Calculations on an ordered monolayer of the carboxylic acid C13H10O2 (R-COOH → RCOO* + ½ H2, R = biphenyl-4-yl) on adsorbate-free Ta(110) surface (Γ = 5.21 molecules nm⁻², 2/cell) with rev-vdW-DF2 (remark: this kind of calculation missed its lab check; such changes were mostly too negative; a carboxylate has bent over, and binds through its carbon too) yield a change in work function on coating of -1.54 eV.

Calculations on an ordered monolayer of the amine C6H7N (R-NH2 → RNH2*, R = phenyl) on bare Al(111) (4.84 molecules per nm², 2 per cell) with optB88-vdW on rev-vdW-DF2 geometries (remark: this kind of calculation missed its lab check; such changes were mostly too negative; noisy by about 0.05 eV; a thicker slab binds a little more weakly; not every molecule is bonded to the surface) yield a change in work function on coating of -1.52 eV.

Calculations on an ordered monolayer of the thiol C18H38S (R-SH → RS* + ½ H2, R = octadecyl) on adsorbate-free Ni(111) surface (Γ = 4.81 molecules nm⁻², 1/cell) with BEEF-vdW on rev-vdW-DF2 geometries (remark: this kind of calculation missed its lab check; such changes were mostly too negative) yield a change in work function on coating of -1.69 eV.

Calculations on an ordered monolayer of the phosphonic acid C11H26NO3P (R-PO(OH)2 → RPO3H* + H*, R = 11-aminoundecyl, H* on a surface anion) on bare anatase TiO2(101) (5.17 molecules per nm², 2 per cell) with r2SCAN+rVV10 on rev-vdW-DF2 geometries (remark: this kind of calculation missed its lab check; such changes were mostly too negative; protons moved, so the layer isn't quite the equation's product) yield a change in work function on coating (the step in the vacuum level, with no band bending) of -1.82 eV.

Calculations on an ordered monolayer of the carboxylic acid C12H24O3 (R-COOH → RCOO* + H*, R = 11-hydroxyundecyl, H* on a surface anion) on clean AlN(10-10) (Γ = 4.32 molecules nm⁻², 2/cell) with BEEF-vdW on rev-vdW-DF2 geometries (remark: this kind of calculation missed its lab check; such changes were mostly too negative) yield a change in work function on coating (the step in the vacuum level, with no band bending) of -0.34 eV.

With r2SCAN+rVV10 on rev-vdW-DF2 geometries, we obtain for an ordered monolayer of the sulfonic acid C12H26O3S (R-SO3H → RSO3* + H*, R = dodecyl, H* on a surface anion) on clean MgO(100) (Γ = 3.79 molecules nm⁻², 1/cell) (remark: this kind of calculation missed its lab check; such changes were mostly too negative) a change in work function on coating (the step in the vacuum level, with no band bending) of 0.93 eV.

With rev-vdW-DF2, we obtain for an ordered monolayer of the phosphonic acid C18H39O3P (R-PO(OH)2 → RPO3* + H2, R = octadecyl) on adsorbate-free Pt(111) surface (Γ = 4.28 molecules nm⁻², 2/cell) (remark: this kind of calculation missed its lab check; such changes were mostly too negative) a change in work function on coating of -1.56 eV.

With BEEF-vdW on rev-vdW-DF2 geometries, we obtain for an ordered monolayer of the silanetriol C12H28O3Si (O-H* + R-Si(OH)3 → O-Si(OH)2R* + H2O, R = dodecyl) on hydroxylated monoclinic HfO2 (001) with a bridging OH coverage of 7.6 per nm² (Γ = 3.79 molecules nm⁻², 1/cell) (remark: this kind of calculation missed its lab check; such changes were mostly too negative; the silanes aren't cross-linked) a change in work function on coating (the step in the vacuum level, with no band bending) of -0.46 eV.

Calculations on an ordered monolayer of the thiol C11H22S (R-SH → RS* + ½ H2, R = undec-10-enyl) on adsorbate-free Ag(111) surface (Γ = 5.56 molecules nm⁻², 2/cell) with optB88-vdW on rev-vdW-DF2 geometries (remark: this kind of calculation missed its lab check; without the metal adatoms that real thiolates bind; such changes were mostly too negative; noisy by about 0.05 eV) yield a change in work function on coating of -0.30 eV.

With optB88-vdW on rev-vdW-DF2 geometries, we obtain for an ordered monolayer of the thiol C12H26S (R-SH → RS* + ½ H2, R = dodecyl) on clean θ-TaN(0001) (Ta-terminated) (Γ = 4.48 molecules nm⁻², 1/cell) (remark: this kind of calculation missed its lab check; such changes were mostly too negative; noisy by about 0.05 eV) a change in work function on coating of -1.96 eV.

Calculations on an ordered monolayer of the alcohol C10H5F17O (R-OH → RO* + H*, R = 1H,1H,2H,2H-perfluorodecyl, H* on a surface anion) on bare GeO2(110) in the rutile structure (Γ = 2.8 molecules nm⁻², 1/cell) with optB88-vdW on rev-vdW-DF2 geometries (remark: this kind of calculation missed its lab check; sensitive to the slab's thickness; such changes were mostly too negative) yield a change in work function on coating (the step in the vacuum level, with no band bending) of -0.09 eV.

With optB88-vdW on rev-vdW-DF2 geometries, we obtain for an ordered monolayer of the alkyne C6H10 (R-C≡CH → RCC* + ½ H2, R = butyl) on bare RuAl(110) (3.99 molecules per nm², 1 per cell) (remark: this kind of calculation missed its lab check; r2SCAN+rVV10's magnetism here may be an artefact; such changes were mostly too negative; noisy by about 0.05 eV) a change in work function on coating of -0.72 eV.